Simulation summary

formula	system	functional	remark	energy of the electron-impact ionisation cross-section maximum [eV]
gaseous MgCp(CF3)	name: (cyclopentadienyl)(trifluoromethyl)magnesium	binary-encounter-Bethe (BEB) theory on Hartree-Fock orbitals with an ωB97M-V threshold	not checked against measurements	86